Simulation summary

| Compound | System | Theory | Remark | E$_{B}$(Al 2p3/2) (adsorbate-free surface E$_{vac}$ = 0, calibrated to one experimental line) [eV] |
|---|---|---|---|---|
| bare, unpassivated (0001) surface of the α polymorph of Al$_{2}$O$_{3}$ | surface Al atom (bonded to 4 O, and to Cl of the adsorbate; 0.8 Å above the adsorbate-free surface's top heavy atom) beside reacted WOCl4 (split into Cl2OW (on Al and O) and 2 × Cl (on Al)), coverage 0.73 per nm² | r²SCAN ΔSCF on r²SCAN+rVV10 geometries | its lab check passed, but had no case like this; its calibration, in a metal, may not carry over; other products may be lower | 78.78 |